{"compound": "eta carbide (Fe2C)", "system": "(110) slab, top layer Fe, then Fe and 2 C", "method": "r²SCAN", "surface energy per unit area [J/m²]": 2.01}
{"compound": "GeO2", "space_group": "Pna21", "system": "(010) surface, ending in O over Ge, O and O", "method": "r²SCAN", "surface energy per unit area [J/m²]": 1.66}
{"compound": "CoMoW2B3", "space_group": "Cmcm", "system": "(130) slab, top layer 2 B, then W2B", "method": "r²SCAN", "surface energy per unit area [J/m²]": 3.15}
{"compound": "CaCu4Al8", "space_group": "I4/mmm", "system": "(110) surface, ending in half a plane of CaCu2 over 2 Al", "method": "r²SCAN", "surface energy per unit area [J/m²]": 1.34}
{"compound": "V2Se9", "space_group": "C2/c", "system": "(010) slab, top layer 3 Se, then 2 Se", "method": "r²SCAN+rVV10", "surface energy per unit area [J/m²]": 0.16}
{"compound": "PdSe", "space_group": "P42/m", "system": "(121) slab, top layer Se, then Se and Pd", "method": "r²SCAN", "surface energy per unit area [J/m²]": 0.73}
{"compound": "Al2SrSiS6", "space_group": "C2/c", "system": "(021) slab, top layer Al, then AlS4", "method": "r²SCAN+rVV10", "surface energy per unit area [J/m²]": 0.43}
{"compound": "C24H28Nd2O26", "space_group": "P-1", "system": "(001) slab, top layer O, then H and HO", "method": "r²SCAN+rVV10", "surface energy per unit area [J/m²]": 0.47}